Simulation summary

Within revPBE, a sheet of Ta3MoS8 is found to have a mean density of states in a window of roughly ±0.4 eV centred on E_F of 0.515 states/eV per atom.

A neutral Se vacancy (site 2 of 6) in SnGeSSe3 in Pm (24-atom cell, from the pure elements) was studied in r2SCAN+rVV10 (remark: doubtful: it includes the strain energy of another functional's geometry), where its formation enthalpy equals 1.56 eV.

Within GGA-PBEsol, Mn on the Cu site in cuprite (red copper oxide) (substitution level 1/16) is found to have a total magnetization of the cell of 4.031 Bohr magnetons and a maximum local spin moment of 3.763 Bohr magnetons.

rhombohedral ordered Cd0.5Zn0.5S in R3m, #160 was studied in GGA-PBEsol, where its lattice constant a equals 3.936 angstrom, its lattice parameter c equals 19.52 angstrom, its D_calc equals 4.603 g/cc, its ⟨d_NN⟩ equals 2.369 angstrom and its shortest interatomic distance equals 2.310 angstrom.